Computed values

Within r²SCAN+D3(BJ), an ultrathin sheet of PbCdBr₂I₂ [No. 12] (thickness 1 layer) is found to have a cleavage energy Ecl of 0.17 J/m2.
Within r²SCAN+D3(BJ), an ultrathin sheet of Sb₂STe₂ [No. 6] (thickness 1 layer) is found to have a cleavage energy Ecl of 0.31 J/m2.
Within r²SCAN+rVV10, a sheet of 1T'-WTe2 [P21/m] (2 layers) is found to have a cleavage energy Ecl of 0.36 J/m2.
Within SevenNet-l3i5+D3(BJ) (machine-learned potential), an ultrathin sheet of tin zinc selenide (SnZnSe₂) [No. 186] (3 layers thick) is found to have a cleavage energy Ecl of 0.34 J/m2.
Within rVV10, an ultrathin sheet of As (arsenic) [No. 164] (thickness 1 layer) is found to have a cleavage energy Ecl of 0.37 J/m2.
Within rVV10, an ultrathin sheet of PtTe₂ (platinum ditelluride) [No. 12] (2 layers thick) is found to have a cleavage energy Ecl of 0.52 J/m2.
Within r²SCAN+D3(BJ)-ATM, an ultrathin sheet of In₂S₃ (indium sulfide) [No. 36] (2 layers thick) is found to have a cleavage energy Ecl of 0.26 J/m2.
An ultrathin sheet of VPt₂S₄Te₂ [No. 12] (thickness 1 layer) was studied in rVV10, where its cleavage energy Ecl equals 0.46 J/m2.
An ultrathin sheet of CoSe (cobalt(II) selenide) [No. 166] (4 layers thick) was studied in r²SCAN+rVV10, where its cleavage energy Ecl equals 0.41 J/m2.
An ultrathin sheet of SnP₂O₆F₂ [No. 147] (thickness 1 layer) was studied in HSE06+D3, where its cleavage energy Ecl equals 0.16 J/m2.
An ultrathin sheet of W₂ReS₅Se [No. 8] (2 layers thick) was studied in r²SCAN+D3(BJ), where its cleavage energy Ecl equals 0.49 J/m2.
An ultrathin sheet of BiSb₂GaTe₆ [No. 8] (thickness 1 layer) was studied in r²SCAN+D3(BJ), where its cleavage energy Ecl equals 0.32 J/m2.
An ultrathin sheet of nickel aluminum selenide (Ni₅AlSe₂) [No. 139] (2 layers thick) was studied in r²SCAN+D3(BJ), where its cleavage energy Ecl equals 0.55 J/m2.
An ultrathin sheet of ZrTeHI [No. 160] (thickness 1 layer) was studied in rVV10, where its cleavage energy Ecl equals 0.42 J/m2.
Within DFT-LDA, an ultrathin sheet of NiSe₂ (nickel diselenide) [No. 164] (5 layers thick) is found to have a cleavage energy Ecl of 0.65 J/m2.
A sheet of PbAt2 [P63mc] (2 layers) was studied in rVV10, where its cleavage energy Ecl equals 0.30 J/m2.